Simulation summary

We ran ωB97M-V//ωB97X-D3(BJ) on the fragmentation of gaseous WFCl⁺ to WF⁺ and a neutral Cl atom (remark: not checked against measurements) and found that its 0 K dissociation energy is 4.55 eV.
When the gas-phase dissociation Al(NH3)⁺ → Al + NH3⁺ is calculated with ωB97M-V//ωB97X-D3(BJ) (remark: not checked against measurements), the 0 K dissociation energy is 5.86 eV.
When the reaction ZrF2(OH)2⁺(g) → ZrF2(OH)(g) + OH⁺(g) is calculated with ωB97M-V//ωB97X-D3(BJ) (remark: not checked against measurements), the 0 K dissociation energy is 7.19 eV.
We ran ωB97M-V//ωB97X-D3(BJ) on loss of F⁺ from gas-phase TiF(OH)3⁺ leaving neutral Ti(OH)3 (remark: not checked against measurements) and found that its 0 K dissociation energy is 12.23 eV.
When the gas-phase dissociation ReO3Br⁻ → ReO3 + Br⁻ is calculated with ωB97M-V//ωB97X-D3(BJ) (remark: not checked against measurements), the 0 K dissociation energy is 2.30 eV.
When the gas-phase dissociation WPhCl5⁻ → WPhCl4 + Cl⁻ is calculated with ωB97M-V//ωB97X-D3(BJ) (remark: not checked against measurements; far from the other functionals), the 0 K dissociation energy is 2.26 eV.
When the gas-phase dissociation AuMe(CNMe)⁻ → Au(CNMe) + CH3⁻ (CNMe: methyl isocyanide) is calculated with ωB97M-V//ωB97X-D3(BJ) (remark: not checked against measurements), the 0 K dissociation energy is 3.48 eV.
When loss of O⁺ from gas-phase SbO2F⁺ leaving neutral SbOF is calculated with ωB97M-V//ωB97X-D3(BJ) (remark: not checked against measurements), the 0 K dissociation energy is 4.24 eV.
We ran ωB97M-V//ωB97X-D3(BJ) on the fragmentation of gaseous H2NCH2CH2NH2⁺ to NH2CHCH2NH2⁺ and a neutral H atom (parent molecule: ethylenediamine) (remark: not checked against measurements) and found that its 0 K dissociation energy is 1.16 eV.
We ran ωB97M-V//ωB97X-D3(BJ) on the gas-phase dissociation AlH(SiMe3)⁺ → AlH⁺ + SiMe3 (remark: not checked against measurements) and found that its 0 K dissociation energy is 3.71 eV.
When the gas-phase dissociation RhCl(PF3)2⁺ → RhCl(PF3) + PF3⁺ is calculated with ωB97M-V//ωB97X-D3(BJ) (remark: not checked against measurements; a ground state's spin is unsure), the 0 K dissociation energy is 4.36 eV.
We ran ωB97M-V//ωB97X-D3(BJ) on the gas-phase dissociation TiCl2(NEt2)⁻ → TiCl(NEt2)⁻ (rearranged) + Cl (remark: not checked against measurements) and found that its 0 K dissociation energy is 5.44 eV.
When the F⁻ + MoSF dissociation channel of isolated MoSF2⁻ is calculated with ωB97M-V//ωB97X-D3(BJ) (remark: not checked against measurements), the 0 K dissociation energy is 4.19 eV.
We ran ωB97M-V//ωB97X-D3(BJ) on the gas-phase dissociation PtI4⁺ (rearranged) → PtI3⁺ (rearranged) + I (remark: not checked against measurements; a ground state's spin is unsure) and found that its 0 K dissociation energy is 1.63 eV.
When the gas-phase dissociation Ti(tBu)Cl3⁺ → Ti(tBu)Cl2⁺ + Cl is calculated with ωB97M-V//ωB97X-D3(BJ) (remark: not checked against measurements; the ion is at best metastable), the 0 K dissociation energy is 2.81 eV.
When elimination of neutral CO from gaseous Pd(CO)4⁻ (a loosely bound anionic complex) to form Pd(CO)3⁻ is calculated with ωB97M-V//ωB97X-D3(BJ) (remark: not checked against measurements), the 0 K dissociation energy is 0.08 eV.
We ran ωB97M-V//ωB97X-D3(BJ) on F atom loss from gas-phase NbFCl⁻ to give NbCl⁻ (remark: not checked against measurements; a ground state's spin is unsure) and found that its 0 K dissociation energy is 6.68 eV.
When the gas-phase dissociation Co(acac)2⁺ → Co(acac)⁺ + acac (acac: acetylacetonato) is calculated with ωB97M-V//ωB97X-D3(BJ) (remark: not checked against measurements), the 0 K dissociation energy is 3.38 eV.
We ran ωB97M-V//ωB97X-D3(BJ) on the gas-phase dissociation InH2(hmds)⁺ → InH(hmds) + H⁺ (hmds: bis(trimethylsilyl)amido) (remark: not checked against measurements) and found that its 0 K dissociation energy is 8.74 eV.
We ran ωB97M-V//ωB97X-D3(BJ) on the gas-phase dissociation Ta(NEt)H3⁺ → Ta(NEt)H2⁺ + H (remark: not checked against measurements) and found that its 0 K dissociation energy is 1.24 eV.
We ran ωB97M-V//ωB97X-D3(BJ) on the gas-phase dissociation Hhfac⁻ → CF3CCHC(O)CF3 + OH⁻ (parent molecule: hexafluoroacetylacetone (enol)) (remark: not checked against measurements) and found that its 0 K dissociation energy is 5.18 eV.
We ran ωB97M-V//ωB97X-D3(BJ) on the gas-phase dissociation TiCl(OEt)⁻ → TiCl + OEt⁻ (remark: not checked against measurements) and found that its 0 K dissociation energy is 4.13 eV.
We ran ωB97M-V//ωB97X-D3(BJ) on the gas-phase dissociation Si(nPr)Cl2⁺ → Si(nPr)Cl + Cl⁺ (remark: not checked against measurements) and found that its 0 K dissociation energy is 9.40 eV.
We ran ωB97M-V//ωB97X-D3(BJ) on Cl atom loss from gas-phase TiH3Cl⁻ to give TiH3⁻ (remark: not checked against measurements) and found that its 0 K dissociation energy is 5.23 eV.